Calculated properties

compound; space group; system; theory; remark; result
silicon (Si); -; Co–Al complex (Co_i–Al_Si), charge 0, spin 1, about C3v symmetry, nucleus: Co with 1 Al at 2.42 Å and 9 Si at 2.47 to 2.77 Å, part of the defect and with the most spin; HSE; not checked against measurements; "quadrupole coupling eQVzz/h of ⁵⁹Co 8.89 MHz; field-gradient asymmetry η 0.00"
wurtzite ZnO; P63mc; Co on Zn's site, charge 0, spin 3/2, about C3v symmetry, nucleus: Co with 4 O at 1.97 to 1.99 Å, part of the defect and with the most spin; r2SCAN on HSE06 geometries; not checked against measurements; quadrupole coupling eQVzz/h of ⁵⁹Co -4.41 MHz
monoclinic HfO2; P21/c; Co on Hf's site, charge +2, spin 3/2, about C1 symmetry, nucleus: Co with 6 O at 1.84 to 1.97 Å, part of the defect and with the most spin; HSE; "not checked against measurements; a lower, rearranged state exists; the ground state is unsure"; "quadrupole coupling eQVzz/h of ⁵⁹Co -151 MHz; field-gradient asymmetry η 0.09"
4H-silicon carbide; -; Co dopant on a Si site, 4H polytype, charge -1, spin 2, on the hexagonal site of Si, about Cs symmetry, nucleus: Co with 4 C at 1.98 to 2.00 Å, part of the defect and with the most spin; HSE; "not checked against measurements; the ground state is unsure; rough, as it's sensitive to the k-mesh"; "quadrupole coupling eQVzz/h of ⁵⁹Co 185 MHz; field-gradient asymmetry η 0.00"
InGaZnO4; P2/m; Co on Ga's site, Ga and Zn ordered in rows, charge 0, spin 2, about Cs symmetry, nucleus: Co with 5 O at 1.87 to 2.16 Å, part of the defect and with the most spin; r2SCAN on HSE06 geometries; not checked against measurements; quadrupole coupling eQVzz/h of ⁵⁹Co 153 MHz